{"compound": "Ge3Si5Ti3Zr", "space_group": "P2", "system": "indium at the germanium position (next to 2 Ge, 3 Si, 3 Ti and 2 Zr), 1 in 9", "method": "r2SCAN", "density of states within about 0.4 eV of the Fermi energy [states/eV per atom]": 0.378}
{"compound": "AlGa3PSb3", "space_group": "P3m1", "method": "HSE06", "average volume per atom [Å³ per atom]": 26.6}
{"compound": "Cr2GeS5SeV", "space_group": "P1", "method": "PBEsol", "mass density [g cm⁻³]": 4.456, "average distance from each atom to its closest neighbor [Å]": 2.357, "a-axis lattice constant [Å]": 6.068, "unit cell dimension b [Å]": 6.095, "c [Å]": 6.435, "mean Se–neighbor distance (4 nearest neighbors) [Å]": 2.494}
{"compound": "Ga7InSe6Te2", "space_group": "P1", "method": "LDA", "calculated ε(lowest unoccupied) − ε(highest occupied) [eV]": 0.090}
{"compound": "PtPdIn", "space_group": "C2/m", "system": "(010) surface, 8.2 Å film", "method": "HSE06", "calculated band gap [eV]": 0.00}
{"compound": "TiNb2Ru3", "space_group": "P-3m1", "system": "(10-10) surface, 11.4 Å film", "method": "HSE06", "remark": "doubtful: it includes the strain energy of another functional's geometry", "E_surf [J m-2]": 2.40}
{"compound": "Au3InNi3Sn5", "space_group": "P3m1", "system": "neutral gold vacancy (site 1 of 3), 36-atom cell", "method": "r2SCAN", "mean outward displacement of first-shell atoms from the defect site [Å]": -0.084, "largest displacement magnitude among host-lattice atoms [Å]": 0.109}
{"compound": "BaLaSi2", "space_group": "P21/m", "system": "hafnium at the barium position, 1 in 8", "method": "mBEEF", "density of states within about 0.4 eV of the Fermi energy [states/eV per atom]": 0.625}